DFT results

Q: What does r²SCAN give for the (001) surface of Sr3Au2Sn2 [C2/m] (7.6 Å film)?
A: The mean NN distance is 2.944 angstrom, the slab thickness between the outermost nuclei is 5.338 angstrom and the separation of the closest pair of atoms is 2.665 angstrom.

Q: What does r²SCAN give for the (110) surface of Ti3Mo2Al [P4/mmm] (9.1 Å film)?
A: The mean NN distance is 2.640 angstrom, the slab thickness between the outermost nuclei is 7.130 angstrom and the separation of the closest pair of atoms is 2.572 angstrom.

Task: estimate the GGA-PBEsol result for a (0 0 1)-oriented AuFeSb₄ surface [P2₁/c] (thickness t = 12.9 Å).
Answer: mean NN distance 2.531 angstrom, slab thickness between the outermost nuclei 10.59 angstrom and separation of the closest pair of atoms 2.400 angstrom

Q: What does GGA-PBEsol give for a (112̄0)-oriented FeNi₃ surface [R3̄m] (thickness t = 6.2 Å)?
A: The mean NN distance is 2.374 angstrom, the slab thickness between the outermost nuclei is 4.907 angstrom and the separation of the closest pair of atoms is 2.346 angstrom.

Task: estimate the HSE result for a (1 0 0)-oriented SrBa₂S₃ surface [Immm] (thickness t = 11.0 Å).
Answer: mean NN distance 3.007 angstrom, slab thickness between the outermost nuclei 8.794 angstrom and separation of the closest pair of atoms 2.871 angstrom

Task: estimate the r²SCAN result for the (001) surface of In2BiTe [Cmcm] (12.3 Å film).
Answer: mean NN distance 2.949 angstrom, slab thickness between the outermost nuclei 10.14 angstrom and separation of the closest pair of atoms 2.883 angstrom

Q: What does r²SCAN give for a (0 1 0)-oriented NiVGe surface [Pnma] (thickness t = 7.2 Å) (remark: doubtful)?
A: The mean NN distance is 2.386 angstrom, the slab thickness between the outermost nuclei is 5.947 angstrom and the separation of the closest pair of atoms is 2.280 angstrom.

Task: estimate the r²SCAN result for a (1 1 1)-oriented Ni₆BSn₂ surface [Fm3̄m] (thickness t = 17.4 Å).
Answer: mean NN distance 2.092 angstrom, slab thickness between the outermost nuclei 15.76 angstrom and separation of the closest pair of atoms 1.902 angstrom

Task: estimate the GGA-PBEsol result for a slab model of the (112̄0) surface of CuMg₂Ca₂ (around 8 Å in thickness, indices relative to the ordered structure's axes, outermost Ca exchanged for Ba).
Answer: mean NN distance 2.766 angstrom, distance between the outermost atomic planes 6.173 angstrom and separation between a replacement atom and the closest atom in the rest of the thin film 3.054 angstrom

Task: estimate the GGA-PBEsol result for the (100) surface of Sc2Cr2CSi2 [C2/m] (4.2 Å film).
Answer: mean NN distance 2.142 angstrom, slab thickness between the outermost nuclei 3.358 angstrom and separation of the closest pair of atoms 1.823 angstrom

Task: estimate the GGA-PBEsol result for a slab model of the (010) surface of Zn₅Ni₂La (around 7 Å in thickness, indices relative to the ordered structure's axes, outermost Zn exchanged for Hg).
Answer: mean NN distance 2.517 angstrom, distance between the outermost atomic planes 6.771 angstrom and separation between a replacement atom and the closest atom in the rest of the thin film 2.614 angstrom

Task: estimate the r²SCAN result for a (1 1 0)-oriented AuV₂S₄ surface [Imm2] (thickness t = 15.3 Å).
Answer: mean NN distance 2.290 angstrom, slab thickness between the outermost nuclei 14.58 angstrom and separation of the closest pair of atoms 2.141 angstrom